With DD-r2SCAN, we obtain for S on N's site in beta-Si3N4 (P63/m) (on the N site with 3 Si neighbours at a mean 1.73 Å, net spin 1 μB at charge 0 and 0 μB at charge -1) (remark: one charge is never the lowest (negative U); such values missed their lab check) a reorganisation energy λ for q = 0, starting at the q = -1 equilibrium geometry of 1.32 eV, a Huang–Rhys factor on the q = 0 potential energy surface, starting from the q = -1 structure of 28, an effective phonon frequency ħΩ for charge state 0 in the 0/-1 configuration coordinate diagram of 43 meV, a reorganisation energy λ for q = -1, starting at the q = 0 equilibrium geometry of 1.43 eV, a Huang–Rhys factor on the q = -1 potential energy surface, starting from the q = 0 structure of 27 and an effective phonon frequency ħΩ for charge state -1 in the 0/-1 configuration coordinate diagram of 48 meV.
Calculations on a vacancy of O in β-Ga2O3 (C2/m) (on the O site with 3 Ga neighbours at a mean 1.91 Å, net spin 0 μB at charge +2 and 1 μB at charge +1, in a metastable form at charge +2) with HISS (remark: one charge is never the lowest (negative U); such values missed their lab check) yield a reorganisation energy λ for q = +2, starting at the q = +1 equilibrium geometry of 1.97 eV.
With r²SCAN, we obtain for substitutional calcium on the gallium site neighboring a nitrogen vacancy defect in alpha-GaN (net spin 0 μB at charge +2 and 1 μB at charge +1) (remark: such values missed their lab check) a reorganisation energy λ for q = +2, starting at the q = +1 equilibrium geometry of 0.70 eV, a Huang–Rhys factor on the q = +2 potential energy surface, starting from the q = +1 structure of 32, an effective phonon frequency ħΩ for charge state +2 in the +2/+1 configuration coordinate diagram of 18 meV, a reorganisation energy λ for q = +1, starting at the q = +2 equilibrium geometry of 0.85 eV, a Huang–Rhys factor on the q = +1 potential energy surface, starting from the q = +2 structure of 36 and an effective phonon frequency ħΩ for charge state +1 in the +2/+1 configuration coordinate diagram of 20 meV.
With HISS, we obtain for an indium vacancy defect in bixbyite In2O3 (Ia-3) (on the In site with 6 O neighbours at a mean 2.19 Å, net spin 0 μB at charge -1 and 1 μB at charge -2, in a metastable form at charge -1) (remark: one charge is never the lowest (negative U); a lower electronic state was found; such values missed their lab check) a reorganisation energy λ for q = -1, starting at the q = -2 equilibrium geometry of 3.55 eV.
Calculations on substitutional magnesium on the hafnium site in baddeleyite-type HfO2 (net spin 1 μB at charge -1 and 0 μB at charge -2) with HISS (remark: one charge is never the lowest (negative U); such values missed their lab check) yield a reorganisation energy λ for q = -1, starting at the q = -2 equilibrium geometry of 1.46 eV, a Huang–Rhys factor on the q = -1 potential energy surface, starting from the q = -2 structure of 42, an effective phonon frequency ħΩ for charge state -1 in the -1/-2 configuration coordinate diagram of 31 meV, a reorganisation energy λ for q = -2, starting at the q = -1 equilibrium geometry of 1.56 eV, a Huang–Rhys factor on the q = -2 potential energy surface, starting from the q = -1 structure of 41 and an effective phonon frequency ħΩ for charge state -2 in the -1/-2 configuration coordinate diagram of 34 meV.
With HSE06, we obtain for an interstitial boron atom in diamond cubic Si (net spin 1 μB at charge 0 and 0 μB at charge -1) (remark: one charge is never the lowest (negative U); such values missed their lab check) a reorganisation energy λ for q = 0, starting at the q = -1 equilibrium geometry of 0.25 eV, a Huang–Rhys factor on the q = 0 potential energy surface, starting from the q = -1 structure of 12, an effective phonon frequency ħΩ for charge state 0 in the 0/-1 configuration coordinate diagram of 22 meV, a reorganisation energy λ for q = -1, starting at the q = 0 equilibrium geometry of 0.24 eV, a Huang–Rhys factor on the q = -1 potential energy surface, starting from the q = 0 structure of 11 and an effective phonon frequency ħΩ for charge state -1 in the 0/-1 configuration coordinate diagram of 21 meV.
Calculations on substitutional gallium on the phosphorus site in zinc-blende InP (F-43m) (net spin 2 μB at charge 0 and 1 μB at charge -1) with DD-r2SCAN (remark: the spin is unsure; such values missed their lab check) yield a reorganisation energy λ for q = 0, starting at the q = -1 equilibrium geometry of 0.23 eV, a Huang–Rhys factor on the q = 0 potential energy surface, starting from the q = -1 structure of 16, an effective phonon frequency ħΩ for charge state 0 in the 0/-1 configuration coordinate diagram of 13 meV, a reorganisation energy λ for q = -1, starting at the q = 0 equilibrium geometry of 0.27 eV, a Huang–Rhys factor on the q = -1 potential energy surface, starting from the q = 0 structure of 17 and an effective phonon frequency ħΩ for charge state -1 in the 0/-1 configuration coordinate diagram of 15 meV.
Calculations on Co on Hf's site in HfZrO4 (Pc) (net spin 3 μB at charge -2 and 2 μB at charge -3) with DD-r2SCAN (remark: such values missed their lab check) yield a reorganisation energy λ for q = -2, starting at the q = -3 equilibrium geometry of 1.33 eV, a Huang–Rhys factor on the q = -2 potential energy surface, starting from the q = -3 structure of 46, an effective phonon frequency ħΩ for charge state -2 in the -2/-3 configuration coordinate diagram of 25 meV and an effective phonon frequency ħΩ for charge state -3 in the -2/-3 configuration coordinate diagram of 19 meV.
With HISS, we obtain for a vacancy of O next to a vacancy of Si in alpha-quartz SiO2 (P3221) (net spin 0 μB at charge 0 and 1 μB at charge -1, in a metastable form at charge -1) (remark: a lower electronic state was found; such values missed their lab check) a reorganisation energy λ for q = 0, starting at the q = -1 equilibrium geometry of 4.26 eV and a reorganisation energy λ for q = -1, starting at the q = 0 equilibrium geometry of 4.76 eV.
With HSE06, we obtain for substitutional gallium on the silicon site neighboring a silicon vacancy defect in zinc-blende Si0.5Ge0.5 (an ordered alloy, net spin 0 μB at charge +1 and 1 μB at charge 0) (remark: the same atoms are lower as another defect; such values missed their lab check) a reorganisation energy λ for q = +1, starting at the q = 0 equilibrium geometry of 0.10 eV, a Huang–Rhys factor on the q = +1 potential energy surface, starting from the q = 0 structure of 10, an effective phonon frequency ħΩ for charge state +1 in the +1/0 configuration coordinate diagram of 10 meV, a reorganisation energy λ for q = 0, starting at the q = +1 equilibrium geometry of 0.13 eV, a Huang–Rhys factor on the q = 0 potential energy surface, starting from the q = +1 structure of 11 and an effective phonon frequency ħΩ for charge state 0 in the +1/0 configuration coordinate diagram of 12 meV.
With DD-r2SCAN, we obtain for an interstitial cobalt atom in corundum (Al2O3) (net spin 0 μB at charge +3 and 1 μB at charge +2, in a metastable form at charge +2) (remark: a lower electronic state was found; such values missed their lab check) a reorganisation energy λ for q = +3, starting at the q = +2 equilibrium geometry of 1.64 eV, a Huang–Rhys factor on the q = +3 potential energy surface, starting from the q = +2 structure of 20, an effective phonon frequency ħΩ for charge state +3 in the +3/+2 configuration coordinate diagram of 77 meV, a reorganisation energy λ for q = +2, starting at the q = +3 equilibrium geometry of 1.75 eV, a Huang–Rhys factor on the q = +2 potential energy surface, starting from the q = +3 structure of 21 and an effective phonon frequency ħΩ for charge state +2 in the +3/+2 configuration coordinate diagram of 77 meV.
With DD-r2SCAN, we obtain for substitutional yttrium on the aluminum site neighboring an aluminum vacancy defect in wurtzite AlN (P63mc) (net spin 2 μB at charge -1 and 1 μB at charge -2, in a metastable form at charge -1) (remark: such values missed their lab check) a reorganisation energy λ for q = -1, starting at the q = -2 equilibrium geometry of 0.78 eV, a Huang–Rhys factor on the q = -1 potential energy surface, starting from the q = -2 structure of 14, an effective phonon frequency ħΩ for charge state -1 in the -1/-2 configuration coordinate diagram of 46 meV, a reorganisation energy λ for q = -2, starting at the q = -1 equilibrium geometry of 0.87 eV, a Huang–Rhys factor on the q = -2 potential energy surface, starting from the q = -1 structure of 15 and an effective phonon frequency ħΩ for charge state -2 in the -1/-2 configuration coordinate diagram of 49 meV.